Compound	Symmetry	Theory	Result
CaCrGe3	P63/mmc	DFT (r2SCAN)	Ca 3d partial density of states at the Fermi level per eV per Ca atom 0.023; Cr 3d partial density of states at the Fermi level per eV per Cr atom 0.16; Ge 4s partial density of states at the Fermi level per eV per Ge atom 0.001; Ge 4p partial density of states at the Fermi level per eV per Ge atom 0.051
orthorhombic Sc5Pd2Ga5	Immm	DFT (r2SCAN)	Sc 3d partial density of states at the Fermi level per eV per Sc atom 0.86; Pd 4d partial density of states at the Fermi level per eV per Pd atom 0.29; Ga 4s partial density of states at the Fermi level per eV per Ga atom 0.024; Ga 4p partial density of states at the Fermi level per eV per Ga atom 0.50
monoclinic Y2MnSi2	C2/m	DFT (r2SCAN)	Y 4d partial density of states at the Fermi level per eV per Y atom 0.20; Mn 3d partial density of states at the Fermi level per eV per Mn atom 0.14; Si 3p partial density of states at the Fermi level per eV per Si atom 0.051
orthorhombic Y2Pd3	Immm	DFT (r2SCAN)	Y 4d partial density of states at the Fermi level per eV per Y atom 0.71; Pd 4d partial density of states at the Fermi level per eV per Pd atom 0.15
monoclinic MgAg2Ga8	C2/m	DFT (r2SCAN)	Ag 4d partial density of states at the Fermi level per eV per Ag atom 0.049; Ga 4s partial density of states at the Fermi level per eV per Ga atom 0.074; Ga 4p partial density of states at the Fermi level per eV per Ga atom 0.31
RuIrSb6	C2/m	r2SCAN+rVV10	Ru 4d partial density of states at the Fermi level per eV per Ru atom 1.23; Ir 5d partial density of states at the Fermi level per eV per Ir atom 0.29; Sb 5s partial density of states at the Fermi level per eV per Sb atom 0.014; Sb 5p partial density of states at the Fermi level per eV per Sb atom 0.53
cubic Re2Co21B6	Fm-3m	DFT (r2SCAN)	Re 5d partial density of states at the Fermi level per eV per Re atom 0.63; Co 3d partial density of states at the Fermi level per eV per Co atom 1.15; B 2p partial density of states at the Fermi level per eV per B atom 0.13
rhombohedral Sc4MgIr2Ga	R-3m	DFT (r2SCAN)	Sc 3d partial density of states at the Fermi level per eV per Sc atom 0.62; Ir 5d partial density of states at the Fermi level per eV per Ir atom 0.23; Ga 4s partial density of states at the Fermi level per eV per Ga atom 0.052; Ga 4p partial density of states at the Fermi level per eV per Ga atom 0.18
cubic Ba4AgTi3O12	Im-3m	DFT (r2SCAN)	Ag 4d partial density of states at the Fermi level per eV per Ag atom 0.91; Ba 5d partial density of states at the Fermi level per eV per Ba atom 0.002; Ti 3d partial density of states at the Fermi level per eV per Ti atom 0.086; O 2p partial density of states at the Fermi level per eV per O atom 0.16
orthorhombic Sr2BiGeSe5	Cmc21	r2SCAN+rVV10	Sr 4d partial density of states at the Fermi level per eV per Sr atom 0.009; Bi 6s partial density of states at the Fermi level per eV per Bi atom 0.002; Bi 6p partial density of states at the Fermi level per eV per Bi atom 0.016; Ge 4s partial density of states at the Fermi level per eV per Ge atom 0.11; Ge 4p partial density of states at the Fermi level per eV per Ge atom 0.050; Se 4p partial density of states at the Fermi level per eV per Se atom 0.037
tetragonal CaLaRh2N2	P-4m2	DFT (r2SCAN)	Ca 3d partial density of states at the Fermi level per eV per Ca atom 0.14; La 5d partial density of states at the Fermi level per eV per La atom 0.20; La 4f partial density of states at the Fermi level per eV per La atom 0.049; Rh 4d partial density of states at the Fermi level per eV per Rh atom 0.52; N 2p partial density of states at the Fermi level per eV per N atom 0.24
orthorhombic CuZnAl	Pnma	DFT (r2SCAN)	Cu 3d partial density of states at the Fermi level per eV per Cu atom 0.070; Zn 3d partial density of states at the Fermi level per eV per Zn atom 0.011; Al 3p partial density of states at the Fermi level per eV per Al atom 0.48
LaFeCoAs2	I-4m2	DFT (r2SCAN)	La 5d partial density of states at the Fermi level per eV per La atom 0.39; La 4f partial density of states at the Fermi level per eV per La atom 0.11; Fe 3d partial density of states at the Fermi level per eV per Fe atom 0.70; Co 3d partial density of states at the Fermi level per eV per Co atom 0.68; As 4s partial density of states at the Fermi level per eV per As atom 0.017; As 4p partial density of states at the Fermi level per eV per As atom 0.16
Ca2Au15Sb2	R-3m	DFT (r2SCAN)	Ca 3d partial density of states at the Fermi level per eV per Ca atom 0.22; Au 5d partial density of states at the Fermi level per eV per Au atom 0.082; Sb 5s partial density of states at the Fermi level per eV per Sb atom 0.059; Sb 5p partial density of states at the Fermi level per eV per Sb atom 0.52
tetragonal FePd9Sb2	P4/mmm	DFT (r2SCAN)	Fe 3d partial density of states at the Fermi level per eV per Fe atom 1.23; Pd 4d partial density of states at the Fermi level per eV per Pd atom 0.28; Sb 5s partial density of states at the Fermi level per eV per Sb atom 0.025; Sb 5p partial density of states at the Fermi level per eV per Sb atom 0.48
La3Ga3Ge2	Cmcm	DFT (r2SCAN)	La 5d partial density of states at the Fermi level per eV per La atom 0.80; La 4f partial density of states at the Fermi level per eV per La atom 0.085; Ga 4s partial density of states at the Fermi level per eV per Ga atom 0.025; Ga 4p partial density of states at the Fermi level per eV per Ga atom 0.24; Ge 4s partial density of states at the Fermi level per eV per Ge atom 0.031; Ge 4p partial density of states at the Fermi level per eV per Ge atom 0.15
monoclinic Sc2Fe2Si2C	C2/m	DFT (r2SCAN)	Sc 3d partial density of states at the Fermi level per eV per Sc atom 0.42; Fe 3d partial density of states at the Fermi level per eV per Fe atom 0.53; Si 3p partial density of states at the Fermi level per eV per Si atom 0.14; C 2p partial density of states at the Fermi level per eV per C atom 0.097
rhombohedral EuCu4As2	R-3m	DFT (r2SCAN)	Eu 5d partial density of states at the Fermi level per eV per Eu atom 0.37; Eu 4f partial density of states at the Fermi level per eV per Eu atom 0.90; Cu 3d partial density of states at the Fermi level per eV per Cu atom 0.066; As 4s partial density of states at the Fermi level per eV per As atom 0.014; As 4p partial density of states at the Fermi level per eV per As atom 0.21
Ag6SeCl12	R-3	r2SCAN+rVV10	Ag 4d partial density of states at the Fermi level per eV per Ag atom 0.51; Se 4p partial density of states at the Fermi level per eV per Se atom 0.027; Cl 3p partial density of states at the Fermi level per eV per Cl atom 0.33
Y2MoCoSi2C	Cm	DFT (r2SCAN)	Y 4d partial density of states at the Fermi level per eV per Y atom 0.71; Mo 4d partial density of states at the Fermi level per eV per Mo atom 1.07; Co 3d partial density of states at the Fermi level per eV per Co atom 0.92; Si 3p partial density of states at the Fermi level per eV per Si atom 0.20; C 2p partial density of states at the Fermi level per eV per C atom 0.18
tetragonal Sr2Pt3SnGe4	P-4m2	DFT (r2SCAN)	Sr 4d partial density of states at the Fermi level per eV per Sr atom 0.30; Pt 5d partial density of states at the Fermi level per eV per Pt atom 0.25; Sn 5s partial density of states at the Fermi level per eV per Sn atom 0.092; Sn 5p partial density of states at the Fermi level per eV per Sn atom 0.16; Ge 4s partial density of states at the Fermi level per eV per Ge atom 0.073; Ge 4p partial density of states at the Fermi level per eV per Ge atom 0.35
K4Au8Ga	C2/m	DFT (r2SCAN)	Au 5d partial density of states at the Fermi level per eV per Au atom 0.063; Ga 4s partial density of states at the Fermi level per eV per Ga atom 0.057; Ga 4p partial density of states at the Fermi level per eV per Ga atom 0.35
tetragonal Ta4VRu3	P4/mmm	DFT (r2SCAN)	Ta 5d partial density of states at the Fermi level per eV per Ta atom 0.42; V 3d partial density of states at the Fermi level per eV per V atom 0.49; Ru 4d partial density of states at the Fermi level per eV per Ru atom 0.48
tetragonal Sr2ScNi3As4	P-4m2	DFT (r2SCAN)	Sr 4d partial density of states at the Fermi level per eV per Sr atom 0.12; Sc 3d partial density of states at the Fermi level per eV per Sc atom 0.42; Ni 3d partial density of states at the Fermi level per eV per Ni atom 0.70; As 4s partial density of states at the Fermi level per eV per As atom 0.022; As 4p partial density of states at the Fermi level per eV per As atom 0.25